Calculated properties

* orthorhombic BaCeO3(010) covered by rock-salt TbAs(100): r2SCAN+rVV10 with HSE06 band edges (remark: this method failed a lab check: a barrier's change between two metals on one substrate; 4f levels left out) n-type barrier height 1.12 eV, p-type barrier height 2.78 eV